DFT results

When a sheet of Ge2Sb2S5 (on the lattice of Ge2Al2S5) is calculated with PBEsol, the E_vac − EF is 4.66 eV.

When a sheet of As (+2% biaxial strain in its plane) is calculated with LDA (remark: doubtful), the E_vac − EF is 4.31 eV.

When a two-dimensional (2D) nanosheet of ReSeTe is calculated with PBEsol (remark: doubtful), the E_vac − EF is 4.08 eV.

When a two-dimensional (2D) nanosheet of MoReS₃Se (uniaxial Δa/a0 = +0.75%, with a the shortest lattice vector) is calculated with PBEsol (remark: doubtful), the E_vac − EF is 4.58 eV.

When a two-dimensional (2D) nanosheet of Sn₂S₂SeTe is calculated with r2SCAN (remark: doubtful: the cells may differ in a second way, such as a distortion that only some of them made, so their differences needn't come from the stated change), the E_vac − EF is 5.19 eV.

When a two-dimensional (2D) nanosheet of NbMoSe₄ is calculated with PBE, the E_vac − EF is 5.49 eV.

When a sheet of CeTe3 (+2% biaxial strain in its plane) is calculated with LDA, the E_vac − EF is 4.99 eV.

We ran PBEsol on a sheet of CuSnO2 (remark: doubtful) and found that its E_vac − EF is 4.91 eV.

We ran PBEsol on a sheet of VOBr (on the lattice of TiOBr) and found that its E_vac − EF is 5.10 eV.

We ran LDA on a two-dimensional (2D) nanosheet of Ge₂MnS₄ (remark: doubtful) and found that its E_vac − EF is 5.82 eV.

We ran PBEsol on a two-dimensional (2D) nanosheet of HfTaSSe₃ (remark: doubtful) and found that its E_vac − EF is 4.99 eV.

We ran PBEsol on a two-dimensional (2D) nanosheet of NbMoO₄ (+1.2% in-plane biaxial strain) and found that its E_vac − EF is 7.33 eV.